First-principles data

At the DFT (r2SCAN) level, In2GaP2As in P-3m1 shows a ΔH$_{f}$ of -0.07 eV per atom.
At the r²SCAN+rVV10 level, bismuth at the aluminum position in AlN (aluminum nitride) (1 in 36) shows a substitution energy of 7.63 eV.
According to DFT (r2SCAN), neutral V$_\text{Ca}$ in orthorhombic Ca$_{2}$IrO$_{4}$ in Cmmm, #65 (28-atom supercell, elemental reference states) has an E$_{f}$ of 6.53 eV.
According to vdW-DF2, monoclinic InGa$_{2}$AlO$_{6}$ in C2/c, #15 has a CBM effective mass of 0.27 m_0.
At the DFT (r2SCAN) level, Ti6In2O in P-3m1 shows a DOS within ~0.2 eV of E$_{F}$ of 0.923 states/eV per atom.
According to hybrid DFT (HSE06), Sb$_\text{Ca}$ (site 2 of 2) in two-layer pseudowollastonite (CaSiO$_{3}$) (sublattice concentration 1/6) has a calculated largest gap near E$_{F}$ of 2.682 eV, a calculated HOMO-LUMO energy gap ΔE$_{HL}$ of 1.887 eV, a total spin moment m$_{s}$ of the cell of 1 μB and a highest spin magnetic moment among all atomic sites of 0.169 μB.
At the hybrid DFT (HSE06) level, As$_\text{Sn}$ (2-fold site) in orthorhombic CaSn$_{2}$O$_{4}$ in Imma, #74 (x_As = 8.33%) shows a calculated largest gap near E$_{F}$ of 1.786 eV, a calculated HOMO-LUMO energy gap ΔE$_{HL}$ of 1.786 eV, a total spin moment m$_{s}$ of the cell of 1 μB and a highest spin magnetic moment among all atomic sites of 0.203 μB.
According to DFT (PBEsol), Pd$_\text{Nb}$ in Cr3Si-type Nb$_{3}$Rh (sublattice concentration 1/24) has a DOS within ~0.4 eV of E$_{F}$ of 0.916 states/eV per atom.
At the r²SCAN+rVV10 level, an ultrathin sheet of monoclinic Hf$_{2}$Sn$_{2}$PtSe$_{10}$ in Cm, #8 (2L) shows a mean nearest-neighbor separation of 2.616 Å, a vertical distance between the top and bottom atoms of 9.490 Å and an average layer-to-layer distance of 6.202 Å.
According to r²SCAN+rVV10, RbKPtTe2 in Imm2 (remark: doubtful) has a hole eff. mass (directional harmonic avg.) of 1.566 m_0.
According to DFT (PBEsol), Al substituting for Zn (next to 3 Au and 9 Zn) in AuZn5 in P-62m (6.67% Al) has a DOS within ~0.4 eV of E$_{F}$ of 0.199 states/eV per atom.
At the DFT (r2SCAN) level, the (0001) surface of Bi2Se3 in R-3c (9.7 Å film) shows a CBM depth below vacuum of 3.82 eV.